Simulation summary

gas-phase ligand exchange MoH2Cp2 + AlH3 → MoH3Cp + AlH2Cp / ωB97X-D3(BJ) / length of the reacting Mo–C bond in the first reactant: 2.22 Å / Mo–C Mayer bond order in the first reactant (reacting bond): 2.41 / q(Mo) (Hirshfeld, reactant 1): 0.35 e / length of the reacting Al–H bond in the second reactant: 1.59 Å / Mayer bond order of the reacting Al-H bond in the second reactant: 0.95 / net atomic charge of Al in the second reactant from Hirshfeld analysis: 0.49 e
melt-quenched amorphous InGaZnO4 (quench rate 3 K/ps), Ga atom (bonded to 4 O; 3.18 Å from the defect) at an O vacancy holding one H (charge -1; as H on metal; the missing O was bonded to 2 Ga and 2 Zn; nearest metals Zn at 1.3 Å, Zn at 1.6 Å, Ga at 2.3 Å, In at 2.8 Å and Ga at 3.2 Å) / LAK on r2SCAN geometries (remark: such values missed their lab check; a learned potential made the glass; it may ionize in a larger cell; metals trap two of the electrons, and in HSE06 such forms are almost never as stable as charge +1) / ⁷¹Ga quadrupolar coupling constant C_Q: 21.0 MHz
Cl⁺ fragment ion production via e⁻ + C2HCl3 → CHClCCl + Cl⁺ + 2e⁻ in the gas phase, parent molecule: trichloroethylene / CCSD(T)//ωB97X-D3(BJ) / thermodynamic threshold (T = 0 K): 16.68 eV
W located at the Σ7 (0001) twist grain boundary of hcp Ru, area per solute atom of 1.33 nm² / r2SCAN (remark: not checked against measurements) / segregation energy to the free surface, referenced to a substitutional solute in bulk Ru, without solute migration to another surface site after cleavage (negative favours segregation): 0.05 eV
gaseous BH2(NHMe), name: (methylamino)borane / B2GP-PLYP-D3(BJ)//ωB97X-D3(BJ) / IE_v: 10.28 eV
I⁺ fragment ion production via e⁻ + SnBr3I → SnBr3 + I⁺ + 2e⁻ in the gas phase / B2GP-PLYP-D3(BJ)//ωB97X-D3(BJ) (remark: not checked against measurements) / thermodynamic threshold (T = 0 K): 12.64 eV
amorphous In-Ga-Zn oxide (In:Ga:Zn = 1:2:1), O atom (bonded to 1 In and 2 Ga; 2.78 Å from the defect) at interstitial H (charge -1; as H on metal; nearest metals Ga at 1.6 Å, Ga at 2.4 Å, Ga at 2.7 Å, Ga at 2.8 Å and Zn at 3.4 Å) / r2SCAN (remark: such values missed their lab check; a learned potential made the glass; usually not the lowest form at this charge) / ¹⁷O NMR quadrupolar coupling parameter C_Q: 6.01 MHz / quadrupolar asymmetry: 0.35
amorphous indium gallium oxide with an atomic In:Ga ratio of 1:1, Ga atom (bonded to 4 O at 1.84 to 1.93 Å), pristine structure from quench run 1 / LAK on r2SCAN geometries (remark: such values missed their lab check; a learned potential made the glass) / ⁷¹Ga quadrupolar coupling constant C_Q: -19.9 MHz
formation of [Ge(C2O4)(OH)4]²⁻(aq) and H⁺(aq) from [Ge(C2O4)(OH)3(H2O)]⁻(aq), ligand, in any protonation state: oxalate / r2SCAN-D4/SMD//B3LYP-D4 with 12 explicit outer waters (remark: the same calculation in ωB97M-V/SMD missed its lab check; the method's mean absolute error on like measurements is 2.6 log units) / acid ionization constant (pK_a) at 25 °C: 5.4
SiO2 on Ge(001), at interface 2 / HISS (remark: one small model of the interface; the same calculation in HSE06 missed its lab check) / VBO (VBM of Ge minus VBM of amorphous SiO2): 4.27 eV / conduction band offset (CBO) of amorphous SiO2 relative to Ge, positive if the amorphous SiO2 CBM is higher: 3.34 eV
the gas-phase reaction ReMe(CO)5 → ReMe(CO)4 + CO / ωB97M(2)//PBE0-D3(BJ) (remark: not checked against measurements) / bond-breaking enthalpy at 298 K: 162.4 kJ mol⁻¹
AlH(N(CH3)3)(ads) → AlH(ads) + N(CH3)3(ads) on NiAl(110) (Al/Ni-terminated) / RPBE//rev-vdW-DF2 (remark: this method puts whole depositions too far uphill) / ΔE_rxn (species adsorbed separately): 0.22 eV
gaseous MnH2, name: manganese dihydride / ωB97M-V//ωB97X-D3(BJ) / ground-state spin multiplicity (2S + 1): 6
single Sn atom on Se-deficient freestanding monolayer 1H-MoSe2, one Se atom removed from the top surface / rev-vdW-DF2 on r2SCAN+rVV10 geometries (remark: not checked against measurements; assumes that the spin changes freely) / Eb(top→bottom) through the sheet, referenced to the landing site: 5.67 eV / out-of-plane diffusion barrier across the sheet from the bottom side, from the landing site: 3.42 eV
gaseous CHF2Br, name: bromodifluoromethane / ωB97M-V//ωB97X-D3(BJ) / C 2p character of the added electron's orbital in the dissociated anion: 65 % / F 2p character of the added electron's orbital in the dissociated anion: 18 % / C 2s character of the added electron's orbital in the dissociated anion: 11 % / contribution from outside the free atoms' occupied shells to the added electron's orbital in the fragmented anion: 6 % / r_rms of the excess-electron orbital (fragmented anion): 1.1 Å
4H-SiC (space group P63mc), Cu on Si's site, 4H polytype, charge -2, spin 1/2, on the hexagonal site of Si, about Cs symmetry, nucleus: C with 3 Si at 1.82 to 1.85 Å and 1 Cu at 2.01 Å, 2.01 Å from the atom with the most spin, mean of 2 alike / PBEsol on HSE06 geometries / ¹³C Fermi contact term a: 30.4 MHz / anisotropic ¹³C HFC A_aniso (A∥ = A_iso + 2A_aniso): 18.7 MHz / site spin magnetisation (Voronoi-cell integration): 0.194 electrons
the (31-41) twin boundary in AlB2-type TiB2 / PBEsol (remark: not checked against measurements) / grain boundary formation energy: 3.656 J m⁻²
amorphous indium zinc oxide with an atomic In:Zn ratio of 1:3, O atom (neighbours Zn at 1.90 Å (which has 4 O), Zn at 2.04 Å (5 O), In at 2.09 Å (5 O), Zn at 2.22 Å (5 O)), quenched structure 2, no defects, broadening of 1 eV, energy axis shifted so the ZnO peak matches experiment / r2SCAN with half a core hole (remark: not checked against measurements; a learned potential made the glass) / cross section at the 1st of 2 maxima in the O K-edge NEXAFS spectrum: 1.09 Mb / O K-edge XAS intensity at the top of peak 2 of 2 (as a cross section): 0.92 Mb
N occupying the oxygen site in amorphous 1:1:2 In-Ga-Zn oxide, O site, d(Ga–O) = 1.80, 1.88 Å and d(Zn–O) = 1.96 Å in the defect-free cell / r2SCAN (remark: a learned potential made the glass; not checked against measurements, and a related check on crystals missed; the RPA puts such levels lower in energy; one site in one model) / transition level (+/-) below Ec: 0.92 eV
amorphous In-Ga-Zn oxide (In:Ga:Zn = 2:1:2), O atom (bonded to 2 In and 1 Zn; to 2 In and 2 Zn without the defect; 2.82 Å from the defect) at an O vacancy holding one H (charge -1; as H on metal; the missing O was bonded to 2 Ga and 1 Zn; nearest metals Zn at 1.7 Å, Ga at 1.8 Å, Ga at 2.6 Å, Zn at 2.9 Å and In at 3.2 Å) / r2SCAN (remark: not checked against measurements; a learned potential made the glass; it may ionize in a larger cell; metals trap two of the electrons, and in HSE06 such forms are almost never as stable as charge +1; includes a lasting rearrangement of the glass; without the cell's charged background, about 0.2 eV higher per unit of positive charge; with the core hole its sign may differ) / initial-state O 1s binding energy relative to the average for oxygen in the defect-free film: 0.12 eV / initial-state O 1s core-level binding energy shift relative to the same atom in the defect-free structure: -0.23 eV
amorphous Ta2O5 surface bearing 4.7 OH groups per nm², reaction HfCp2Cl2 → HfC10H10Cl* + Cl* (HfCp2Cl2 = dichlorobis(cyclopentadienyl)hafnium), 1.27 nm² supercell, gas pressure 10 Pa / transition-state theory on HSE06-D3(BJ)//r2SCAN+rVV10 (remark: r2SCAN+rVV10 missed its lab check on sticking probabilities; one patch of a glass that a learned potential made; other bonds change too; the product can fall back, so it assumes a further step that takes 1 s; the slab has a lower form; with estimated vibrations) / log₁₀ of the net reaction rate per surface site (s⁻¹) at 150 °C, side reactions ignored: 1.6 / log₁₀ of the net reaction rate per surface site (s⁻¹) at 250 °C, side reactions ignored: 1.3 / log₁₀ of the net reaction rate per surface site (s⁻¹) at 350 °C, side reactions ignored: 0.0 / log₁₀ of the net reaction rate per surface site (s⁻¹) at 450 °C, side reactions ignored: -2.0
vapor-phase conversion of NiCl2 and BH3 into NiHCl and BH2Cl by exchange of ligands / ωB97M-V//ωB97X-D3(BJ) (remark: not checked against measurements) / ΔH of reaction at 298 K: 42.8 kJ mol⁻¹ / ΔG of reaction at 100 °C and 1 bar: 31.1 kJ mol⁻¹ / ΔG of reaction at 200 °C and 1 bar: 27.5 kJ mol⁻¹ / ΔG of reaction at 300 °C and 1 bar: 23.9 kJ mol⁻¹ / ΔG of reaction at 400 °C and 1 bar: 20.1 kJ mol⁻¹
a-In–Ga–Zn–O with cation ratio In:Ga:Zn = 2:2:1, Ga atom (bonded to 5 O at 1.82 to 2.02 Å), pristine structure from quench run 5 / r2SCAN with semicore states (remark: such values missed their lab check; a learned potential made the glass) / ⁷¹Ga quadrupolar coupling constant C_Q: -9.5 MHz
otherwise H-terminated Ge(001)-(2×1), reaction Cl* + H* → HCl(g) (recombinative desorption) at neighbouring atoms of two dimers in one row (Ge-Cl and Ge-H), in-plane supercell area 2.56 nm² / HSE06-D3(BJ)//r2SCAN+rVV10 (remark: r2SCAN+rVV10 missed its lab check on barriers; no saddle was found) / ΔE‡: 2.35 eV
Ta-doped InGaZnO4 (R3m, 6.25% of In sites, 7.7×10²⁰ cm⁻³), crystalline, separate Ga and Zn layers, periodic dopants (q = 0), undoped r2SCAN cell, w/o SOC / r2SCAN (remark: the same calculation in HSE06 missed its lab check) / free-carrier optical mass for light polarised along c (rigid-band host, equal electron concentration): 0.606 m_e / optical effective mass for E ⊥ c (pure host, rigid bands, equal electron count): 0.458 m_e
amorphous Hf2Si2O5N2, reaction Si-N + HF → Si-F + H-N of one molecule with one Si-N bond, at one 1.69 Å bond picked for a low transition state, with the attacked Si bonded to 3 O and 1 N, and the leaving N to 1 Si and 3 Hf at angles of 95°, 97° and 138° to the bond / PBE0-D3(BJ) on r2SCAN+rVV10 geometries (remark: a learned potential made the glass) / calculated Γ-point band gap of the cell before the molecule is introduced: 4.96 eV
monolayer WSe2 with an adsorbed W_6 cluster, most stable configuration found, no reaction with the surface / r2SCAN+rVV10 (remark: this method missed its lab check) / ΔE per atom relative to bulk metal: 3.54 eV / cohesive energy per atom of the adsorbed cluster, including its bonding to the surface, vs. free atoms (positive = bound): 4.81 eV / fragmentation energy, N → 3 + 3 atoms, both fragments adsorbed: 7.61 eV
the (111) surface of polar orthorhombic (Pca21) HfO2, polar axis c, with water at a chemical potential of -1.5 eV from a free molecule's energy at 0 K, lowest termination found, mean of both sides, with OH⁻ added on the polarization's positive face and H⁺ added on its negative one / r2SCAN+rVV10 (remark: this method missed its lab check) / surface energy: 1.55 J/m²
amorphous SiO2 of low density, one H2 molecule, at one cell's lowest site, centred 3.14 Å from the nearest atom of the undisturbed glass, closest contact H to O 2.87 Å / rev-vdW-DF2 on r2SCAN+rVV10 geometries (remark: not checked against measurements; the glass is a bond-switching model) / insertion energy (from the gas phase, negative when bound): -0.11 eV
the reaction CH3N(CH2)CH2CH2N(CH3)CH3* → CH3N(CH3)CH2CH2NCH3* + CH2* on Ni/Si-terminated NiSi(111) / RPBE//rev-vdW-DF2 / ETS − EIS, with the adsorbed reactant as initial state: 0.74 eV
gallium monoarsenide, vacancy–hydrogen defect pair (V_Ga–H_i), charge -2, atom: As with 1 H at 1.51 Å and 3 Ga at 2.45 Å, 1.5 Å from the defect / r2SCAN ΔSCF (remark: such values missed their lab check; one k-point can split like atoms by about 0.3 eV) / change in arsenic 3d binding energy from its perfect-crystal value: -0.08 eV / As 3d BE shift due to initial-state effects, relative to the perfect lattice: -0.26 eV / core-hole screening component of the arsenic 3d XPS chemical shift vs. the defect-free crystal: 0.18 eV
GaN (space group P6_3mc) doped with 9.2×10²⁰ cm⁻³ of Te replacing 2.08% of the N atoms, neutral dopants in a periodic supercell, undoped r2SCAN lattice parameters, without SOC / HSE06 on r2SCAN geometries (remark: not checked against measurements) / valence band edge shift due to doping (lowest split component): -0.338 eV / spectral weight w of the lowest-lying state split from the VB edge: 20 % / shift caused by doping in the second lowest of the levels split from the top of the valence band: 0.122 eV / second-lowest-sublevel spectral weight of the split valence band edge Ev: 74 %